Calculated properties

With r2SCAN+rVV10, we obtain for hexagonal WC(10-10) covered by cubic SrF2(111) (remark: an idealized interface; this method failed its lab check) a reciprocal of the relaxed-ion interface capacitance per unit area of -0.3 m²/F and an added EOT (electronic + ionic response) of -0.1 Å.
Calculations on Pmc21 ScAlN2(110) on P63/mmc Ru(10-11) with r2SCAN+rVV10 (remark: an idealized interface; this method failed its lab check) yield a reciprocal of the relaxed-ion interface capacitance per unit area of -0.8 m²/F and an added EOT (electronic + ionic response) of -0.3 Å.
With r2SCAN+rVV10, we obtain for cubic Al(110) covered by orthorhombic LaScO3(100) (remark: an idealized interface; this method failed its lab check) a reciprocal of the relaxed-ion interface capacitance per unit area of 0.4 m²/F and an added EOT (electronic + ionic response) of 0.1 Å.
With r2SCAN+rVV10, we obtain for cubic Au(100) covered by cubic BaZrO3(100) (remark: it rests on a soft mode; an idealized interface; this method failed its lab check) a reciprocal of the relaxed-ion interface capacitance per unit area of 0.9 m²/F and an added EOT (electronic + ionic response) of 0.3 Å.
Calculations on hexagonal Ru(0001) covered by cubic HfO2(111) (distorted by relaxation) with r2SCAN+rVV10 (remark: it rests on a soft mode; an idealized interface; this method failed its lab check) yield a reciprocal of the relaxed-ion interface capacitance per unit area of -0.2 m²/F and an added EOT (electronic + ionic response) of -0.1 Å.
Calculations on cubic ZrN(100) covered by tetragonal MgF2(100) with r2SCAN+rVV10 (remark: an idealized interface; this method failed its lab check) yield a reciprocal of the relaxed-ion interface capacitance per unit area of -3.6 m²/F and an added EOT (electronic + ionic response) of -1.2 Å.
With r2SCAN+rVV10, we obtain for hexagonal Ru(10-10) covered by hexagonal AlN(10-10) (remark: an idealized interface; this method failed its lab check) a reciprocal of the relaxed-ion interface capacitance per unit area of -1.6 m²/F and an added EOT (electronic + ionic response) of -0.6 Å.
Calculations on tetragonal WSi2(001) covered by HfO2(010) [Pbca] with r2SCAN+rVV10 (remark: an idealized interface; this method failed its lab check) yield a reciprocal of the relaxed-ion interface capacitance per unit area of 0.3 m²/F and an added EOT (electronic + ionic response) of 0.1 Å.